Calculated properties

We ran HSE on rhombohedral CsKIn2F6 (R3, No. 146) and found that its E_mix (ref. KInF3 and CsInF3, both R-3) is 8.051 meV/atom.